Simulation summary

HSE06@PBE gives a sheet of HfSn2S6 [C2/m] (1 layer) an electron affinity (EA) of 5.27 eV.

DFT-PBEsol predicts that the RaAg<sub>2</sub>SiSe<sub>4</sub> (010) surface [I222] (10.9 Å thick film) has an electron affinity (EA) of 3.71 eV.

DFT-PBEsol gives the double perovskite In<sub>2</sub>MnNiO<sub>6</sub> (010) surface (10.6 Å thick film) an electron affinity (EA) of 5.15 eV.

DFT-PBEsol gives the tetragonal CsAgCl<sub>2</sub> (100) surface (7.4 Å thick film) an electron affinity (EA) of 2.87 eV.

DFT-PBEsol predicts that the KNCO (11-20) surface [R3m] (10.4 Å thick film) has an electron affinity (EA) of 1.29 eV.

DFT (LDA) gives a nanosheet of In<sub>3</sub>Ga<sub>3</sub>SeTe<sub>5</sub> [Cm] (layer number N = 1) (remark: doubtful) an electron affinity (EA) of 3.82 eV.

r²SCAN+D4 predicts that the InAl<sub>4</sub>P<sub>4</sub>As (010) surface [Imm2] (7.9 Å thick film) has an electron affinity (EA) of 4.18 eV.

DFT-PBEsol gives the (0001) facet of Rb<sub>2</sub>KAs (rubidium potassium arsenide) [P6<sub>3</sub>/mmc] (10.7 Å thick film) an electron affinity (EA) of 1.86 eV.